| compound | space group | case | functional | calculated Eg [eV] |
|---|---|---|---|---|
| ordered Sc0.5Al0.25In0.25N | #65 | - | rev-vdW-DF2 | 0.90 |
| ordered W0.5Mo0.5S0.5Te1.5 | #156 | uniaxial [1-100] strain of +2% | rVV10 | 0.22 |
| Ti4HfCN4 | R3m | - | AM05 | 0.00 |
| Na6CS | #187 | - | WC | 0.00 |